Simulation summary

| crystal | symmetry | case | theory | result |
|---|---|---|---|---|
| ZrV5Ir2 | P-4m2 | - | AM05 | D(E) averaged from about 0.4 eV below to about 0.4 eV above E$_{F}$ 0.867 states/eV per atom |
| Mo3ReS6Se2 | Imm2 | tantalum replacing molybdenum (next to 6 S), 1/6 substitution | rVV10 | D(E) averaged from about 0.4 eV below to about 0.4 eV above E$_{F}$ 0.180 states/eV per atom |
| CrHf$_{2}$N$_{3}$ | P$\bar{3}$m1 | chromium-site aluminum, 1 of 8 replaced | r2SCAN+rVV10 | D(E) averaged from about 0.4 eV below to about 0.4 eV above E$_{F}$ 0.272 states/eV per atom; degree of spin polarisation around E$_{F}$ -21.53 %; total spin moment per cell 14.19 μB; max. atomic spin moment m$_{s}$ 2.187 μB |
| Ag$_{2}$HgLa$_{4}$Sn | Pmmm | - | MS0 | D(E) averaged from about 0.4 eV below to about 0.4 eV above E$_{F}$ 0.883 states/eV per atom |